Calculated properties

W (Im3̄m), C diffusing interstitially | r2SCAN+rVV10 on rescaled r2SCAN geometries (remark: the same calculation in r2SCAN missed its lab check on diffusivities) | migration energy for three-dimensional diffusion excluding zero-point energy 1.64 eV | activation energy for three-dimensional migration including r2SCAN zero-point energy 1.60 eV